Computed values

borosilicate glass with 4 B per 15 Si and one extra Ga atom (charge +1, Fermi level at mid-gap, mean over cells' lowest sites) was studied in HSE06 on r2SCAN geometries (remark: not checked against measurements; the glass is a bond-switching model), where its solution energy relative to an isolated Ga atom equals -1.95 eV.
Within LAK on r2SCAN geometries, an In atom (bonded to 5 O; 3.52 Å from the defect) at an O vacancy (charge +2; the missing O was bonded to 1 In and 2 Ga; nearest metals Ga at 2.0 Å, In at 2.4 Å, Ga at 2.6 Å, Zn at 2.6 Å and In at 3.2 Å) in amorphous In-Ga-Zn oxide (In:Ga:Zn = 1:2:1) (remark: such values missed their lab check, which had only other elements; a learned potential made the glass; includes a lasting rearrangement of the glass) is found to have a ¹¹⁵In NMR quadrupolar coupling parameter C_Q of 133 MHz.